{"formula": "CsAgI2", "sg": "P4/nmm", "case": "on the lattice of CsAgBr2", "xc": "DSH+SOC", "computed smallest direct gap [eV]": 3.590}
{"formula": "La2OTe2", "sg": "Ibam, No. 72", "xc": "hybrid DFT (HSE06)", "volume [Å³ per atom]": 28.2}
{"formula": "TeAsBr", "sg": "P3m1", "xc": "r2SCAN+D4", "formation energy [eV per atom]": -0.34}
{"formula": "ScSbSe", "sg": "I4/mmm, No. 139", "xc": "optB88-vdW", "volume [Å³ per atom]": 23.8}
{"formula": "alpha-zinc pyrovanadate", "case": "+1.5% shear strain between [010] and [100]", "xc": "HISS", "computed smallest direct gap [eV]": 4.796}
{"formula": "AuCa2N", "sg": "R-3m, No. 166", "xc": "DFT (PBEsol)", "bulk modulus [GPa]": 62}
{"formula": "ordered AlAs0.25Sb0.75", "sg": "Amm2, No. 38", "xc": "hybrid DFT (HSE06)", "computed band gap [eV]": 1.15}
{"formula": "Zn3Pt2Nb", "sg": "P4/mmm, No. 123", "xc": "PET-OMat-S (machine-learned potential)", "formation energy [eV per atom]": -0.37}
{"formula": "K2GeH6", "sg": "Fm-3m, No. 225", "xc": "DFT (PBEsol)", "volume [Å³ per atom]": 12.9}
{"formula": "SnGe4Si", "sg": "Imm2, No. 44", "xc": "MACE-MPA-0 (machine-learned potential)", "shear modulus (Hill average) [GPa]": 32.04, "Young's modulus (Hill average) [GPa]": 82.95, "Poisson's ratio (Hill average)": 0.294, "Vickers hardness (empirical estimate) [GPa]": 4.838, "longitudinal speed of sound in a polycrystal [km/s]": 4.722, "transverse speed of sound in a polycrystal [km/s]": 2.548}
{"formula": "rhombohedral KNbO3", "sg": "R3m", "case": "-2% biaxial strain in the (11-20) plane", "xc": "DFT (r2SCAN)", "computed smallest direct gap [eV]": 3.300}
{"formula": "In2CoZr6", "sg": "P-62m, No. 189", "xc": "SevenNet-l3i5 (machine-learned potential)", "volume [Å³ per atom]": 21.7}
{"formula": "AlGaBeSe4", "sg": "I-4, No. 82", "xc": "PET-OMAD-S (machine-learned potential)", "shear modulus (Hill average) [GPa]": 30.06, "Young's modulus (Hill average) [GPa]": 74.64, "elastic constant C11 [GPa]": 72.68, "elastic constant C12 [GPa]": 33.09, "elastic constant C13 [GPa]": 36.77, "elastic constant C33 [GPa]": 75.13}
{"formula": "Cd4Mo", "sg": "Im-3m, No. 229", "xc": "TM", "density of states within about 0.2 eV of the Fermi level [states/eV per atom]": 0.767, "spin polarisation near the Fermi level [%]": -39.35, "largest spin moment on one atom [μB]": 1.684}
{"formula": "PtMo2W", "sg": "P42/mmc, No. 131", "xc": "SCAN+rVV10", "computed band gap [eV]": 0.00}
{"formula": "sulvanite-type copper vanadium telluride", "xc": "hybrid DFT (HSE06)", "computed band gap [eV]": 1.17}
{"formula": "TlHgCuTe3", "sg": "Cm, No. 8", "case": "on the lattice of CuHgInTe3", "xc": "DFT (r2SCAN)", "mean distance to the nearest neighbour [Å]": 2.649, "mean distance from the Tl site to its 4 nearest neighbours [Å]": 2.885}
{"formula": "Ta3MgB8", "sg": "P6/mmm, No. 191", "xc": "r2SCAN+SOC", "density of states within about 0.4 eV of the Fermi level [states/eV per atom]": 0.237}
{"formula": "LuBS3", "sg": "C2/m, No. 12", "xc": "DFT (PBEsol)", "hole mass (harmonic mean over directions) [m_e]": 0.671, "shear modulus (Hill average) [GPa]": 45.00, "Young's modulus (Hill average) [GPa]": 114.5, "Poisson's ratio (Hill average)": 0.272, "longitudinal speed of sound in a polycrystal [km/s]": 5.096}
{"formula": "corundum-type V2O3", "sg": "R-3c", "xc": "SOGGA11", "net magnetic moment [μB per atom]": 0.46}
{"formula": "HfTiGe2", "sg": "P2/m", "xc": "hybrid DFT (HSE06)", "remark": "without LO-TO splitting", "highest zone-center phonon frequency [cm⁻¹]": 276}
{"formula": "Ca2MgBiAs", "sg": "Cmc21", "xc": "DFT-LDA", "volume [Å³ per atom]": 26.3}
{"formula": "Ti2Zr3Zn", "sg": "P4/mmm, No. 123", "case": "on the lattice of MgZr3Ti2", "xc": "WC", "density of states within about 0.2 eV of the Fermi level [states/eV per atom]": 1.373}
{"formula": "CdRhIrTi", "sg": "F-43m, No. 216", "xc": "PET-OMat-S (machine-learned potential)", "formation energy [eV per atom]": -0.45}
{"formula": "Cd2CaO3", "sg": "P-3m1, No. 164", "xc": "LAK", "computed band gap [eV]": 1.55}
{"formula": "GaHgBr4", "sg": "P-1, No. 2", "case": "at 4.5 GPa", "xc": "vdW-DF2", "computed band gap [eV]": 2.30}
{"formula": "ordered Ga0.4Al0.6N", "sg": "Imm2, No. 44", "xc": "PBEsol+D3", "remark": "doubtful", "mean electron effective mass [electron masses]": 0.25}
{"formula": "Zn3Be2Se4Te", "sg": "R3m, No. 160", "xc": "hybrid DFT (HSE06)", "volume [Å³ per atom]": 21.8}
{"formula": "CrCaOSe", "sg": "Pmn21, No. 31", "case": "on the lattice of CaCrOS", "xc": "DFT (PBEsol)", "density of states within about 0.4 eV of the Fermi level [states/eV per atom]": 0.549, "highest zone-centre vibration of the computed cell [cm⁻¹]": 611.3, "largest spin moment on one atom [μB]": 2.373}
{"formula": "Pt5TiP", "sg": "P4/mmm, No. 123", "xc": "hybrid DFT (HSE06)", "volume [Å³ per atom]": 15.0}
{"formula": "V5Ni", "sg": "P2/m", "case": "+1.5% biaxial strain in the (001) plane", "xc": "hybrid DFT (HSE06)", "volume [Å³ per atom]": 12.6}
{"formula": "CsFr3Br4I4", "sg": "Amm2, No. 38", "xc": "PET-MAD-S 1.6 (machine-learned potential)", "remark": "without LO-TO splitting", "highest zone-center phonon frequency [cm⁻¹]": 193}